Simulation summary

CuInO2 (copper indium oxide) in P4mm / rSCAN / density of states within about 0.2 eV of the Fermi energy 0.285 states/eV per atom / Fermi-surface average of vF 5.694 10⁵ m/s
CoIrGeSi in Pmn21 / r²SCAN / density of states within about 0.2 eV of the Fermi energy 0.533 states/eV per atom
Cu5Co3 in Im-3m / PBEsol / density of states within about 0.2 eV of the Fermi energy 1.036 states/eV per atom / spin polarization around the Fermi energy -69.73 % / maximum local spin moment 1.272 μB
MoMn in Cmmm, +1% strain applied along the [100] axis / LDA / density of states within about 0.2 eV of the Fermi energy 1.119 states/eV per atom / Fermi-surface average of vF 4.066 10⁵ m/s / spin polarization around the Fermi energy 37.50 % / maximum local spin moment 1.227 μB / elastic strain energy 0.491 meV per atom / uniaxial stress (+ tensile, − compressive) 1.835 GPa
Ba2HfRuO6 in P4/mmm, +0.8% (001) biaxial strain / LAK (remark: not the ground state) / density of states within about 0.2 eV of the Fermi energy 0.229 states/eV per atom / spin polarization around the Fermi energy -81.84 % / maximum local spin moment 1.577 μB
GaAs (gallium arsenide) in P63/mmc / revPBE+D3(BJ) / density of states within about 0.2 eV of the Fermi energy 0.404 states/eV per atom / Fermi-surface average of vF 8.961 10⁵ m/s / relative energy vs. the sphalerite-type polymorph 247.9 meV per atom
MnFeNi in P3m1 / r²SCAN / density of states within about 0.2 eV of the Fermi energy 1.187 states/eV per atom / Fermi-surface average of vF 2.941 10⁵ m/s
Ta3Co3Ge2Si in P-6 / revTPSS / density of states within about 0.2 eV of the Fermi energy 0.723 states/eV per atom
TiOCl (titanium(III) oxychloride), nanosheet / LDA / density of states within about 0.2 eV of the Fermi energy 0.466 states/eV per atom
TaS2 (tantalum disulfide), nanosheet / PBE / density of states within about 0.2 eV of the Fermi energy 0.522 states/eV per atom
RuNbN in P3m1 / r²SCAN / density of states within about 0.2 eV of the Fermi energy 0.654 states/eV per atom / Fermi-surface average of vF 4.451 10⁵ m/s
ordered Sn0.2Si0.8 in C2/m, cell parameters taken from GeSi4 / PBEsol / density of states within about 0.2 eV of the Fermi energy 0.103 states/eV per atom
NiCoSi4 in R-3m / PBE / density of states within about 0.2 eV of the Fermi energy 0.188 states/eV per atom
YReOs2Si2 in Cmmm, pressure: 4.5 GPa / r2SCAN+rVV10 / density of states within about 0.2 eV of the Fermi energy 0.640 states/eV per atom
IrCuAl2 in P4/mmm / PBE / density of states within about 0.2 eV of the Fermi energy 0.276 states/eV per atom / Fermi-surface average of vF 7.057 10⁵ m/s
In3NPAs in P3m1 / PBE / density of states within about 0.2 eV of the Fermi energy 0.128 states/eV per atom